Compound, Space group, Case, Functional, Result, experiment
RbScTe2, R-3m, -, r²SCAN, mean atomic volume 34 Å³/atom, -
wurtz-stannite Cu2CdSiSe4, -, -, r²SCAN, electron density-of-states effective mass 0.12 mₑ; electron effective mass in the lightest direction 0.12 mₑ; largest principal value of the conduction-band effective mass tensor 0.14 mₑ; CB to CB+1 separation ΔE at the CBM k-point 0.80 eV; hole DOS mass 1.05 mₑ; hole effective mass in the lightest direction 0.40 mₑ, -
GaSeBr, Pca21, -, HSE06+D3, theoretical min. direct gap 3.54 eV; mass per unit volume 4.71 g cm⁻³; energy above the convex hull of competing phases 9 meV per atom, GaSeBr (phase not stated): density = 3.96 g/cm³
Cs4Ag3Cl3, P321, no spin, vdW-DF3-opt2, mass per unit volume 4.24 g cm⁻³; density of states at the Fermi level 0.154 per eV per atom, -